Simulation summary

1. Al5Ni [P4/mmm]: PET-OMat-S (machine-learned potential) bulk elastic modulus 91 GPa
2. Ta4GaAlC2 [P-6m2]: PET-OMat-S (machine-learned potential) bulk elastic modulus 187 GPa
3. monoclinic AlAs$_{3}$Ga$_{4}$N$_{2}$ [C2]: DFT (PBEsol) bulk elastic modulus 102 GPa
4. trigonal Ti$_{2}$NbIr$_{9}$ intermetallic [P$\bar{3}$m1]: PET-OMAD-S (machine-learned potential) bulk elastic modulus 295 GPa
5. monoclinic Cd$_{2}$HgS$_{3}$SeZn [Pm]: MACE-MPA-0 (machine-learned potential) bulk elastic modulus 49 GPa
6. rhombohedral B$_{2}$BaO$_{7}$Sb$_{2}$ [R32]: DFT (PBEsol) bulk elastic modulus 82 GPa
7. orthorhombic Sc$_{6}$Ir$_{3}$Cu$_{2}$Ag intermetallic [Immm]: DFT (PBEsol) bulk elastic modulus 137 GPa
8. hexagonal cesium potassium palladium silicide CsKPdSi$_{2}$ [P$\bar{6}$m2]: DFT (PBEsol) bulk elastic modulus 20 GPa
9. cubic Mg$_{4}$Se$_{3}$Te [P$\bar{4}$3m]: DFT (PBEsol) bulk elastic modulus 45 GPa
10. rhombohedral Pb$_{5}$SSe$_{3}$Te [R3m]: PET-OMat-S (machine-learned potential) bulk elastic modulus 43 GPa
11. Mo3Al5 [Fmm2]: DFT (PBEsol) (remark: doubtful: it relaxed to a cell whose proportions differ from the given one's by over 8%) bulk elastic modulus 156 GPa
12. tetragonal calcium lead tin telluride CaPb$_{2}$SnTe$_{4}$ [P4/mmm]: MACE-MPA-0 (machine-learned potential) bulk elastic modulus 38 GPa
13. tetragonal MgHfGa$_{2}$ intermetallic [P4/mmm]: DFT (r2SCAN) bulk elastic modulus 97 GPa
14. LiPbSb [P4/nmm]: DFT (PBEsol) bulk elastic modulus 42 GPa
15. orthorhombic sodium potassium gold arsenide NaKAuAs [Ama2]: HSEsol+SOC bulk elastic modulus 28 GPa
16. Cd5SeTe4 [Imm2]: DFT (PBEsol) bulk elastic modulus 43 GPa
17. monoclinic At$_{2}$Br$_{3}$Cl$_{3}$IRb$_{3}$ [Cm]: PET-MAD-S 1.6+D3(BJ) (machine-learned potential) bulk elastic modulus 14 GPa
18. orthorhombic Sc$_{3}$SiTe$_{2}$ [Immm]: hybrid DFT (HSE06) bulk elastic modulus 72 GPa
19. rhombohedral indium gallium aluminum antimonide In$_{2}$Ga$_{2}$AlSb$_{5}$ [R3m]: DFT (PBEsol) bulk elastic modulus 47 GPa
20. KLi2Bi [Pmmn]: DFT (PBEsol) bulk elastic modulus 16 GPa
21. tetragonal SeTe$_{3}$Zr$_{4}$ [I4mm]: rVV10 bulk elastic modulus 48 GPa
22. orthorhombic Cu$_{2}$SeSnTe$_{2}$ [Cmc2$_{1}$]: PET-OMat-S (machine-learned potential) bulk elastic modulus 48 GPa
23. triclinic HfNb$_{3}$PdIn intermetallic [P1]: PET-OMat-S (machine-learned potential) bulk elastic modulus 133 GPa
24. tetragonal Bi$_{2}$Ga$_{2}$InP [I$\bar{4}$m2]: PET-OMat-S (machine-learned potential) bulk elastic modulus 39 GPa